Calculated properties

Zn substituting for Al at the Σ3 (111)[1-10] symmetric tilt grain boundary in CsCl-type RuAl, 1.62 solute atoms per nm² | RPBE (remark: not checked against measurements) | segregation energy from the same sort of site in bulk RuAl (negative if bound) (most stable site) -0.64 eV